First-principles data

gas-phase reaction Si(NHMe)(NMe2)3 → Si(NMe2)3 + NHMe by PBE0-D3(BJ) (remark: not checked against measurements) → enthalpy of bond dissociation at 298 K 414.7 kJ mol⁻¹, entropy of reaction at 298 K and 1 bar 201 J/(mol K)
the gas-phase reaction CuCp2 → CuCp + Cp by ωB97M-V//PBE0-D3(BJ) (remark: not checked against measurements) → enthalpy of bond dissociation at 298 K 184.6 kJ mol⁻¹, Gibbs free energy change of the reaction at 298 K and 1 bar 138 kJ mol⁻¹, Gibbs free energy change of the reaction at 500 K and 1 bar 104 kJ mol⁻¹, Gibbs free energy change of the reaction at 700 K and 1 bar 69 kJ mol⁻¹
the gas-phase reaction AlH3(NH3) → AlH3 + NH3 by CCSD(T)//PBE0-D3(BJ) → enthalpy of bond dissociation at 298 K 113.0 kJ mol⁻¹
the gas-phase reaction MnCp(CO)2(NH3) → MnCp(CO)(NH3) + CO by PBE0-D3(BJ) (remark: this method missed its lab check; a ground state's spin is unsure) → enthalpy of bond dissociation at 298 K 156.2 kJ mol⁻¹, entropy of reaction at 298 K and 1 bar 184 J/(mol K)
gas-phase reaction ZnHBr → ZnBr + H by r2SCAN-D4//PBE0-D3(BJ) → enthalpy of bond dissociation at 298 K 323.1 kJ mol⁻¹
the gas-phase reaction InCl2(iPr-amd) → InCl2 + iPr-amd, iPr-amd: N,N'-diisopropylacetamidinato by r2SCAN-D4//PBE0-D3(BJ) (remark: not checked against measurements) → enthalpy of bond dissociation at 298 K 329.6 kJ mol⁻¹
gas-phase reaction HfCl(OH)3 → Hf(OH)3 + Cl by r2SCAN-D4//PBE0-D3(BJ) (remark: not checked against measurements) → enthalpy of bond dissociation at 298 K 514.0 kJ mol⁻¹
gas-phase reaction Ni(EtCp)2 → Ni(EtCp) + EtCp by r2SCAN-D4//PBE0-D3(BJ) (remark: not checked against measurements) → enthalpy of bond dissociation at 298 K 370.1 kJ mol⁻¹